Calculated properties

V_O–N complex near the a-HfO₂/a-InGa₃Zn₂O₈ interface, z = 0.1 Å into amorphous HfO₂, with z = 0 at interface 2 | HISS (remark: one site in one model; the defect moves or rebonds away from this site; a lower structure may be missing; includes a wider rearrangement of the stack; its depth differs with its charge; not checked against measurements) | binding energy (positive if bound) relative to a free N atom (Fermi level at the VBM of amorphous InGa3Zn2O8): 6.81 eV | binding energy (positive if bound) relative to a free N atom (Fermi level at mid-gap of amorphous InGa3Zn2O8): 3.00 eV
the gas-phase ion-pair formation e⁻ + AsHMe → AsH⁻ + CH3⁺ + e⁻ | B2GP-PLYP-D3(BJ)//ωB97X-D3(BJ) (remark: not checked against measurements) | thermochemical threshold energy at 0 K: 11.24 eV
gas-phase oxidative addition of H₂ to Pt(CH₃)₂(CO) to form PtH₂(CH₃)₂(CO) | ωB97M-V//ωB97X-D3(BJ) | Eckart tunneling factor at the highest transition state (100 °C, triplet path): 1.4 | Eckart tunneling factor at the highest transition state (200 °C, triplet path): 1.3 | Eckart tunneling factor at the highest transition state (300 °C, triplet path): 1.2 | Eckart tunneling factor at the highest transition state (400 °C, triplet path): 1.1
amorphous Ga-Zn oxide (Ga:Zn = 1:2), O atom (bonded to 4 Zn; 2.89 Å from the defect) at an O vacancy holding two H (charge 0; as two H on metals; the missing O was bonded to 1 Ga and 3 Zn; nearest metals Zn at 1.6 Å, Ga at 1.9 Å, Zn at 1.9 Å, Zn at 3.0 Å and Zn at 3.2 Å) | HSE06 on r2SCAN geometries (remark: such values missed their lab check; a learned potential made the glass) | quadrupole coupling C_Q of ¹⁷O: 2.54 MHz
Si adsorbed on the Al-terminated (110) surface of θ-CuAl₂ (one atom per cell), cut with its top layer 1.35 Å above the next (Al) layer, termination variant 1, 163 Å² surface cell | LAK + Boltzmann transport (remark: the same calculation in r2SCAN missed its lab check on pure metals) | diffuseness 1 - p of electron scattering (share of drift momentum lost, 0 if specular): 0.578 | added resistivity times thickness per surface of a thick film (averaged over current directions): 7.77 μΩ cm nm | added resistivity times thickness per surface of a thick film (current along [001]): 7.21 μΩ cm nm | added resistivity times thickness per surface of a thick film (current along [1-10]): 8.34 μΩ cm nm | diffuse-scattering cross-section per defect: 30.6 Å² | rise in resistivity times thickness over the clean surface's, scaled to one defect per nm²: 4.11 μΩ cm nm
single adsorbed Ru atom on Ru(0001) surface-alloyed with Si to 25% of the top layer | transition-state theory on RPBE with PBEsol's prefactor (remark: not checked against measurements; the added element's arrangement is assumed) | rate per path of hopping in the easiest direction (25 °C): 0.00021 s⁻¹ | rate per path of hopping in the easiest direction (100 °C): 0.39 s⁻¹ | rate per path of hopping in the easiest direction (250 °C): 2000 s⁻¹ | rate per path of hopping in the easiest direction (400 °C): 240000 s⁻¹
InGaZnO₄ (space group P2/m), fluorine-hydrogen pair (Fᵢ–Hᵢ), Ga and Zn ordered in rows, charge 0, C1 symmetry, local vibrational mode: the 5th highest of 6 | r2SCAN meta-GGA (remark: its lab check passed, but had no case like this) | harmonic wavenumber: 794 cm-1
ferroelectric orthorhombic HfO₂, silicon-hydrogen pair (Si_Hf–Hᵢ), charge +1, C1 symmetry, local vibrational mode: the 2nd highest of 2, a bend or wag of H across its bond to O | r2SCAN meta-GGA | share of the mode's kinetic energy (on the defect's H): 0.93 | share of the mode's kinetic energy (on an O 0.98 Å from the defect's H): 0.05
gaseous SiMe3(OAc)⁻, doublet, anion of: (acetato)trimethylsilane | ωB97X-D3(BJ) (remark: the ion is at best metastable) | shortest Si-C distance (center to ligand): 1.899 Å | longest Si-C distance (center to ligand): 1.940 Å | shortest Si-O distance (center to ligand): 1.736 Å | longest Si-O distance (center to ligand): 1.969 Å | smallest C-Si-C angle: 98 degrees | largest C-Si-C angle: 113 degrees
diamond cubic Si (space group Fd-3m), substitutional palladium dopant, charge +1, spin 1/2, about C3v symmetry, nucleus: Si with 4 Si at 2.35 to 2.37 Å, 7.83 Å from the atom with the most spin, mean of 3 alike | PBEsol on HSE06 geometries | net spin on the atom (in its Voronoi cell): 0.013 electrons
perovskite SrTiO₃:Ba (6 Ba_Sr per 8 f.u.), one quasirandom supercell, relaxed to zero stress, Cm, pseudocubic axes chosen so that a ≤ b ≤ c | r2SCAN+rVV10 (remark: not checked against measurements; the cell is polar, so this may be a frozen ferroelectric's response; omits the quantum motion that keeps real SrTiO3 non-polar; includes local shifts around the defects) | ionic polarization from formal charges: 21.1 μC/cm²
Hf(NEtMe)4 adsorbed on 4H-SiC(0001), with one H on each top Si atom, undissociated, 0.64 molecules/nm² | rev-vdW-DF2//r2SCAN+rVV10 (remark: not checked against measurements) | adsorption energy (negative if bound): -0.58 eV
MgSiO₃ in the amorphous state, reaction Si-O + NH3 → Si-NH2 + H-O of one molecule with one Si-O bond, transition state for attack on a representative 1.63 Å Si–O bond, attacked Si coordinated by 4 O, leaving O by 2 Si at 125° to that bond | r2SCAN+rVV10 (remark: a learned potential made the glass; other bonds change too) | distance from the attacked Si to the leaving O: 1.98 Å | distance from the attacked Si to the molecule's N: 1.97 Å | distance from the molecule's N to the transferred H: 1.45 Å | distance from the leaving O to the transferred H: 1.05 Å
the gas-phase dissociative electron attachment e⁻ + (CF3)2CHOH → CF3CHCF3⁻ + OH, parent molecule: hexafluoroisopropanol | B2GP-PLYP-D3(BJ)//ωB97X-D3(BJ) (remark: not checked against measurements) | thermochemical threshold energy at 0 K: 1.41 eV
atomic I adsorbed on Si/Ti-terminated C54-TiSi2(131) (axes a < b < c) | rev-vdW-DF2 | zero-point energy change on adsorption: 0.01 eV | net Bader charge on the adsorbate: -0.49 e | work function change on adsorption (one adsorbate per 1.11 nm²): 0.49 eV | highest harmonic wavenumber of the adsorbate: 132 cm-1
dissociative electron attachment to gas-phase SiF₃(OSiH₃) producing SiF₃⁻ and SiH₃O | B2GP-PLYP-D3(BJ)//ωB97X-D3(BJ) (remark: not checked against measurements) | thermochemical threshold energy at 0 K: 3.91 eV
fragmentation of gaseous W(C₆H₆) into W⁻ and C₆H₆ upon electron attachment | B2GP-PLYP-D3(BJ)//ωB97X-D3(BJ) (remark: not checked against measurements; a ground state's spin is unsure) | thermochemical threshold energy at 0 K: 1.48 eV
reaction CH* → C* + H* on Si-terminated MnP-type RhSi(011) (axes b < a < c) | RPBE//rev-vdW-DF2 (remark: not checked against measurements) | reaction energy (each species adsorbed separately): 0.62 eV
amorphous Al2O3 with 7.2 OH per nm², reaction Mo(MeCp)(CO)2(NO) → Mo(MeCp)(CO)(NO)* + CO (Mo(MeCp)(CO)2(NO) = dicarbonyl(methylcyclopentadienyl)(nitrosyl)molybdenum) at a full inhibitor layer of (dimethylamino)trimethylsilane (bound by SiMe3(NMe2) + H* → SiC3H9* + C2H7N; 2.7 per nm²), less one molecule per cell,, 1.11 nm² cell, gas at 10 Pa | transition-state theory on ωB97M-V//r2SCAN+rVV10 (remark: not checked against measurements; from a constrained structure, not a true saddle; one patch of a glass that a learned potential made; the slab has a lower form; the true top may be higher; with estimated vibrations) | Arrhenius activation energy of the reaction from the adsorbed state (250 °C): 0.78 eV | log10 of the rate constant of the reaction from the adsorbed state in s⁻¹ (250 °C): 5.6 | log10 of the reverse rate constant in s⁻¹ (250 °C): 2.9 | log10 of the reaction probability per collision (250 °C): -4.2
the aqueous cleavage of the Sn-O bond of Sn(OH)3-OSi(OH)3 (a cluster model of a silicate of Sn) by H2O2 (keeping its O-O bond), 3 further explicit waters, etchant at 1 mol/L, a path on which the metal first binds the new group | r2SCAN-D4/SMD//B3LYP-D4 (remark: this method missed its lab check; the change with temperature is unreliable; the metal has fewer neighbors than in many solids, so may react far more easily than its film; the metal may hold too few waters; ωB97M-V's barriers on metals are below measured ones; forms with a further bridge, which can be much lower, were left out) | log10 of the Eyring rate per bond in s⁻¹ (80 °C, 1 mol/L of etchant): 5.8
bare Mo(110) versus amorphous SiO2 with 4.1 OH per nm², initial uptake of MoCl5 after the inhibitor pyridine (100 Pa; a full layer wherever it stays), precursor at 10 Pa | transition-state theory on r2SCAN+rVV10 (no better than guessing on published processes) (remark: this method missed its lab check on sticking probabilities; first steps on ideal surfaces, not a film's selectivity; one patch of a glass that a learned potential made; the limits are for a further step that takes 1 s or no time; the slab has a lower form; this approach missed its lab check on selectivity; uptake on Mo(110) may be too high; uptake on SiO2 may be too low) | lower limit of log10 of the uptake rate on Mo(110) over that on SiO2 (550 °C): -2.5 | upper limit of log10 of the uptake rate on Mo(110) over that on SiO2 (550 °C): 2.2
GaN, layered hexagonal, buckling suppressed by constraint, Sb dopant on 4.17% of cation sites, relaxed lattice parameters and positions (zero stress), one Ga₄₆Sb₂N₄₈ SQS, no configurational averaging | DFT (PBEsol) (remark: not checked against measurements) | lattice constant a: 3.311 Å | lattice constant c: 4.883 Å
a-In–Ga–Zn–O with cation ratio In:Ga:Zn = 1:3:6, Zn atom (bonded to 4 O; to 5 O without the defect; 2.01 Å from the defect) at an O vacancy (charge +2; the missing O was bonded to 1 Ga and 3 Zn; nearest metals Zn at 2.0 Å, Zn at 2.5 Å, Zn at 2.7 Å, Ga at 2.8 Å and Ga at 3.1 Å) | HSE06 on r2SCAN geometries (remark: such values missed their lab check; a learned potential made the glass; includes a lasting rearrangement of the glass) | quadrupole coupling C_Q of ⁶⁷Zn: -14.7 MHz
Si/Ce co-doped tetragonal ZrO₂ (P42/nmc) with 6.25% Si and 6.25% Ce on the cation sites, relaxed lattice parameters and positions (zero stress), one Zr₂₈Si₂Ce₂O₆₄ SQS, no configurational averaging | r2SCAN+rVV10 (remark: the tetragonal cell is distorted, and is tetragonal only on average) | effective coordination number of Si: 4.0 | mean bond length of Si: 1.665 Å | effective coordination number of Zr: 6.3 | mean bond length of Zr: 2.138 Å | effective coordination number of Ce: 7.3 | mean bond length of Ce: 2.293 Å
*CH₃O → *HCHO + *H on TaSi₂(10-12) (Si-terminated) | harmonic transition-state theory on optB88-vdW//rev-vdW-DF2 (remark: the same calculation in rev-vdW-DF2 missed its lab check on barriers) | log10 of the forward rate constant in s⁻¹ (200 °C): -3.0 | log10 of the forward rate constant in s⁻¹ (300 °C): -0.3 | log10 of the forward rate constant in s⁻¹ (400 °C): 1.6
HfO2/SiO2 on Si(001) (model 2), O atom (bonded to 3 Hf at 1.98 to 2.10 Å; 1.7 Å into the amorphous HfO2 from the SiO2/HfO2 interface nearest the channel's lower face) in a stack | r2SCAN ΔSCF on HSE06 geometries (remark: atoms' shifts narrowly missed their lab check; one small model of the interface; includes this model's interface dipole) | core-level O 1s binding-energy shift (relative to the mean line inside the amorphous SiO2 on the channel's upper face): -1.92 eV
AlH(CH3) adsorbed on Al-terminated Al3Ti(110) | RPBE//rev-vdW-DF2 (remark: the same calculation in rev-vdW-DF2 missed its lab check) | formation energy (against Al(s) and CH4(g)): 0.16 eV
the gas-phase dissociative electron attachment e⁻ + NbO(OH) → Nb(OH)⁻ + O | CCSD(T)//ωB97X-D3(BJ) (remark: not checked against measurements; some of this molecule's thresholds have a large triples correction) | thermochemical threshold energy at 0 K: 6.76 eV
Pbcn Hf₀.₅Zr₀.₅O₂ (001) slab in vacuum (2 cation layers), indexed with a = 5.0 Å, b = 5.7 Å, c = 5.2 Å, alternating Hf/Zr layers, no adsorbates | r2SCAN+rVV10 (remark: not checked against measurements; the film left that phase as it relaxed, and what it became depends on the search) | mean bond length in cation layer 1 (counted from the surface, mean of both faces): 2.042 Å
Co (space group P6₃/mmc), cleavage through a sheet of Mg on Co sites in the (0001) plane, 1 Mg per 4 primitive in-plane unit cells (planar density 4.78 × 10¹⁴ cm⁻²), electrically neutral cell, fracture plane between layers initially 1.98 Å apart | r2SCAN+rVV10 on rescaled PBEsol geometries (remark: the same calculation in PBEsol missed its lab check) | change in the relaxed work of separation per Mg atom (its segregation energy from the crystal to the new surface, negative if it embrittles): -1.68 eV | relative change in the relaxed work of separation (from the pure crystal's): -25.1 %
gas-phase dissociation Nb(NtBu)Br3 → NbBr3 + NtBu | r2SCAN-D4//ωB97X-D3(BJ) (remark: not checked against measurements; the double hybrid and the other functionals disagree) | bond dissociation energy at 0 K: 5.58 eV
SF4 adsorbed on hydroxylated monoclinic ZrO2(-111), with 4.5 bridging OH per nm², coverage 0.75 per nm², intact | r2SCAN+rVV10 (remark: not checked against measurements; at best metastable, as a reacted form is lower in r2SCAN+rVV10) | adsorption energy (negative if bound): -0.97 eV